We ran DFT-r2SCAN on Ba8PdAs2 (space group C2/m, no. 12) and found that its occupation n_5p per Ba atom is 6.0, its occupied Ba 5p band center relative to the Fermi level is -14.60 eV, its occupation n_4d per Pd atom is 9.7, its occupied Pd 4d band center relative to the Fermi level is -2.98 eV, its occupation n_4s per As atom is 1.9 and its occupied As 4s band center relative to the Fermi level is -10.04 eV.
When CaBi2SnO6 (space group R3, no. 146) is calculated with DFT-r2SCAN, the occupation n_6s per Bi atom is 1.8, the occupied Bi 6s band centre relative to the VBM is -8.32 eV, the occupation n_6p per Bi atom is 1.4, the occupied Bi 6p band centre relative to the VBM is -3.32 eV, the occupation n_5s per Sn atom is 0.7 and the occupied Sn 5s band centre relative to the VBM is -6.11 eV.
When Zr3Pd2Al (space group P4/mmm, no. 123) is calculated with DFT-r2SCAN, the occupation n_4d per Zr atom is 3.1, the occupied Zr 4d band center relative to the Fermi level is -1.98 eV, the occupation n_4d per Pd atom is 9.2, the occupied Pd 4d band center relative to the Fermi level is -3.64 eV, the occupation n_3p per Al atom is 2.2 and the occupied Al 3p band center relative to the Fermi level is -2.61 eV.
We ran r²SCAN+rVV10 on C5H7BrO2 (space group P212121, no. 19) and found that its occupation n_2p per C atom is 2.7, its occupied C 2p band centre relative to the VBM is -5.17 eV, its occupation n_1s per H atom is 0.7, its occupied H 1s band centre relative to the VBM is -5.14 eV, its occupation n_2p per O atom is 4.5 and its occupied O 2p band centre relative to the VBM is -3.43 eV.